DFT results

[scalar-relativistic r2SCAN] an isolated pair of neutral Ge and In atoms, lowest electronic state found, head-on collision, by centre-of-mass energy (remark: not checked against measurements): closest-approach distance at 1000 eV = 0.641 angstrom
[a collision-limit estimate on ωB97M-V//PBE0-D3(BJ)] the gas-phase reaction InH2Cl → InH2 + Cl (remark: not checked against measurements): common logarithm of an upper bound on the high-pressure-limit rate constant in s⁻¹ at 200 °C = -29.4, common logarithm of an upper bound on the high-pressure-limit rate constant in s⁻¹ at 300 °C = -21.5, common logarithm of an upper bound on the high-pressure-limit rate constant in s⁻¹ at 400 °C = -15.9
[rev-vdW-DF2] CHC(O)CHCO* + O* -> CC(O)CHCO* + OH* on Ru (10-11) (remark: not checked against measurements): reaction energy with each species adsorbed separately = 0.20 eV
[r2SCAN ΔSCF] amorphous 1:3:2 indium-gallium-zinc oxide, Zn atom (neighbours O at 1.90, 2.01, 2.08 and 2.20 Å; nearest metal Zn at 3.04 Å; 3.81 Å from the defect) at an O vacancy (charge +2; the missing O was bonded to 3 Ga; nearest metals Ga at 1.7 Å, Ga at 1.9 Å, Zn at 3.1 Å, Zn at 3.3 Å and Ga at 3.4 Å) (remark: not checked against measurements; a learned potential made the glass; includes a lasting rearrangement of the glass; without the cell's charged background, about 0.2 eV higher per unit of positive charge): Zn 2p XPS binding energy shift vs. the mean over Zn atoms in the defect-free film = 0.61 eV
[rev-vdW-DF2//r2SCAN+rVV10] AlMe3 adsorbed on fluorinated monoclinic HfO2(-111), with 18.3 F per nm², coverage 0.76 per nm², reacted: split into AlCH3 (on F) and C2H6 (unbound), 2 Al-C bonds opened and 1 C-C bond formed (remark: not checked against measurements; counts from the monomer, though the vapour can be largely dimers; the surface is metastable, as it has a lower form; other products may be lower): energy of reactive adsorption from the gas phase, negative for exothermic adsorption = -1.40 eV
[optB88-vdW//rev-vdW-DF2] the reaction Al(CH3)3* → Al(CH3)2* + CH3* on Al-terminated θ-CuAl2(001) precovered with 21.9 Cu per nm², 1.46 nm² cell (remark: the same calculation in rev-vdW-DF2 missed its lab check on clean surfaces' barriers; the surface itself rearranges; the layer rearranges into a lower form than its reference; an adsorbed state may be short-lived; the layer has a lower arrangement that the search missed; the barrier may be too high, as the path starts above the reactants' lowest state; counts from the reactant's rearranged layer; the top may be too high, as its layer is in a higher form than the reactant's; the layer is metastable; the top lies below the separated reactants or products): forward barrier Ea,fwd, referenced to the adsorbed reactant = 0.60 eV
[HSE06 ΔSCF on r2SCAN geometries] rutile TiO2, H_i defect, charge +1, atom: Ti with 6 O at 1.86 to 2.11 Å and 1 H at 2.37 Å, 2.4 Å from the defect (remark: such values missed their lab check, which had only other elements): Ti 2p core-level binding energy shift from the defect-free crystal = -0.15 eV
[a mean-field microkinetic model on rev-vdW-DF2 (worse than guessing on published processes)] Mo growth on Mo(110) by thermal ALD, half-cycle A: MoI4, half-cycle B: HCHO, doses: 10 Pa for 2 s then 100 Pa for 10 s, with 5 s purges (remark: this model missed its lab check; saturation is unsure, as dense layers rebuild the surface; no growth of Mo, with solid C favoured; that may be false, as this functional puts deposition too far uphill; the outcome rests on a by-product's vapour pressure, which is very unsure): net Mo atom uptake per ALD cycle at 400 °C = 0.00 atoms/nm²
[r2SCAN ΔSCF on HSE06 geometries] amorphous Al2O3 on amorphous InGaZnO4, O atom (bonded to 1 Ga at 1.83 Å, 1 Zn at 2.04 Å and 1 In at 2.09 Å; 4.9 Å into the amorphous InGaZnO4 from the interface) in a stack (remark: atoms' shifts narrowly missed their lab check; one small model of the interface): O 1s core-level shift with respect to the mean binding energy in the a-InGaZnO4 interior = -0.44 eV
[ωB97M-V//ωB97X-D3(BJ)] gaseous HfCl4(SMe2), name: tetrachloro(dimethyl sulfide)hafnium: Hf 5d weight in the excess-electron MO of the relaxed anion = 63 %, Cl 3p weight in the excess-electron MO of the relaxed anion = 12 %, Hf 6s weight in the excess-electron MO of the relaxed anion = 9 %, fraction of the relaxed anion's excess-electron orbital outside the occupied free-atom shells = 13 %, root-mean-square orbital radius r_rms of the excess electron (relaxed anion) = 1.9 angstrom
[r2SCAN+rVV10] clean TiN(100), reaction [CHO2]* + MoCl5 → Cl* + [CHO2]MoCl4* at a full inhibitor layer of HCOOH (bound by HCOOH → CHO2* + ½ H2; 5.6 per nm²), A = 1.78 nm² per cell (remark: not checked against measurements; from a constrained structure, not a true saddle): transition-state energy relative to the separated reactants = -0.60 eV
[ωB97M(2)//PBE0-D3(BJ)] gas-phase reaction ZrCp2Et2 → ZrCp2Et + Et (remark: not checked against measurements): bond dissociation enthalpy, ΔH_298 = 227.7 kJ/mol